| crystal | case | theory | remark | result |
|---|---|---|---|---|
| the gas-phase oxidative addition Ir(MeCp) + Si2H6 → Ir(MeCp)(SiH3)2 | - | ωB97X-D3(BJ) | - | reaction entropy ΔS_r (298 K, 1 bar) -177.9 J/(mol K); zero-point energy difference (products minus reactants) 9.1 kJ/mol |
| gas-phase reaction CoI2 → CoI + I | - | optB88-vdW//PBE0-D3(BJ) | not checked against measurements; spin-orbit coupling is treated only roughly | Δ_rH(298 K) 276.5 kJ/mol |
| clean (100) surface of TiN | F atom (bonded to Mo; 2.7 Å above the adsorbate-free surface's top heavy atom) of intact adsorbed MoF6, adsorption density 0.86 nm⁻² | r2SCAN on r2SCAN+rVV10 geometries | - | initial-state Bader charge of F (no core hole) -0.62 e; Q_Bader of F (final state, incl. core-hole charge) 0.01 e; ΔN_Bader of the adsorbate (core-hole state minus ground state, overestimates charge transfer) 0.71 |
| F on O's site in amorphous Ga-Zn oxide (Ga:Zn = 1:5) | Fermi level at the conduction band minimum, against ½F2 and ½O2 | HISS | a learned potential made the glass; not checked against measurements | standard deviation of the formation energy over sites, charge state +1 0.34 eV |
| silicon | substitutional Al dopant complexed with a substitutional S dopant (Al(Si)–S(Si)), charge 0, spin 1/2, about Cs symmetry, nucleus: Si with 3 Si at 2.32 Å, with the most spin | HSE06 | the isotropic part lacks core polarization | eigenvalue of A(²⁹Si) closest to zero -106 MHz; intermediate-magnitude principal value of the ²⁹Si hyperfine tensor -106 MHz; silicon-29 hyperfine interaction along the principal axis of strongest coupling -230 MHz |
| interstitial O in amorphous In-Ga-Zn oxide (In:Ga:Zn = 2:1:3) | at a site where it rests at charge 0 as a peroxide ion, with O bonded to In at 2.15 Å, In at 2.27 Å, and O bonded to Zn at 1.93 Å, Zn at 2.07 Å | HSE06 | a learned potential made the glass; not checked against measurements, and a related check on crystals missed; the RPA puts such levels lower in energy; one site in one model | E_CBM - E(-2/0) 0.54 eV |
| amorphous In-Ga-Zn oxide (In:Ga:Zn = 5:1:3) | O atom (of a hydroxyl; neighbours In at 2.18 Å (which has 6 O), In at 2.20 Å (5 O), Zn at 2.33 Å (5 O); H at 0.983 Å; 0.98 Å from the defect) at interstitial H (charge +1; as a hydroxyl; nearest metals In at 2.5 Å, In at 2.7 Å, Zn at 2.8 Å, In at 2.9 Å and In at 3.0 Å), 1 eV broadening, energy scale calibrated to ZnO's measured peak | r2SCAN with half a core hole | not checked against measurements; a learned potential made the glass | absolute height of the 1st of 2 peaks in the oxygen K-edge absorption spectrum 0.77 Mb; oxygen K-edge photoabsorption cross section at peak 2 of 2 1.15 Mb |
| a-InZnO (In:Zn = 2:1) | O atom (bonded to 4 In at 2.11 to 2.22 Å), undefected host, quenched structure no. 2 | LAK on r2SCAN geometries | such values missed their lab check; a learned potential made the glass | ¹⁷O C_Q -2.18 MHz |
| O solute at the fcc Rh Σ7 (321)[-111] STGB | with 1.23 solute atoms per square nanometre | PBEsol | the same calculation in r2SCAN missed its lab check | segregation energy at the most favorable segregation site, referenced to the lowest-energy bulk Rh site (negative means segregation is favorable) -1.22 eV |
| β-Si3N4(0001) bearing 6.0 NH2 groups and 6.0 NH groups per nm² | reaction N-SiCl3* + H → N-SiCl2* + HCl (ligand's removal by a hydrogen atom; following N-H* + SiCl4 → N-SiCl3* + HCl; the grafted Si is bonded to one NH of the surface), 1.50 nm² surface cell | transition-state theory on ωB97M-V//r2SCAN+rVV10 | not checked against measurements; a lower path may exist | log10(rate/s⁻¹) per free site from the gas at 1 Torr, 100 °C -7.0; log10(rate/s⁻¹) per free site from the gas at 1 Torr, 200 °C -4.4; log10(rate/s⁻¹) per free site from the gas at 1 Torr, 300 °C -2.7; log10(rate/s⁻¹) per free site from the gas at 1 Torr, 400 °C -1.4 |
| bare TiN(100) surface versus an amorphous SiO2 surface with 4.1 OH per nm² | initial uptake of tricarbonyl(trimethylenemethane)ruthenium after the inhibitor trimethoxy(propyl)silane (100 Pa; a layer with a one-molecule gap in each cell wherever it stays), P_prec = 10 Pa | transition-state theory on rev-vdW-DF2//r2SCAN+rVV10 (no better than guessing on published processes) | this method missed its lab check on sticking probabilities; first steps on ideal surfaces, not a film's selectivity; one patch of a glass that a learned potential made; the limits are for a further step that takes 1 s or no time; the reference surface relaxed to a lower form; the slab has a lower form; this approach missed its lab check on selectivity | lower bound on log10 of the TiN(100):SiO2 uptake-rate ratio at 150 °C 2.6; lower bound on log10 of the TiN(100):SiO2 uptake-rate ratio at 250 °C -0.4; lower bound on log10 of the TiN(100):SiO2 uptake-rate ratio at 350 °C -2.2; upper bound of the log10 uptake-rate ratio of TiN(100) to SiO2 at 150 °C 7.3; upper bound of the log10 uptake-rate ratio of TiN(100) to SiO2 at 250 °C 7.9; upper bound of the log10 uptake-rate ratio of TiN(100) to SiO2 at 350 °C 8.5 |
| Cr–Sn pair (neutral atoms, isolated) | lowest state found, E_int/V_nn, with V_nn the nuclear repulsion energy | scalar-relativistic r2SCAN | not checked against measurements | φ(r = 0.7 Å) 0.0245; φ(r = 0.8 Å) 0.0171; φ(r = 0.9 Å) 0.0125; φ(r = 1 Å) 0.00924; φ(r = 1.1 Å) 0.00678; φ(r = 1.2 Å) 0.00490 |